Within r²SCAN, a single Zr vacancy in amorphous Cu50Zr50 (averaged over the different sites) (remark: not checked against measurements; a learned potential made the glass; only 1 site gave a value; sites were chosen for an easy hop of the host's atom) is found to have a barrier for a neighbouring Zr atom to hop in of 0.26 eV.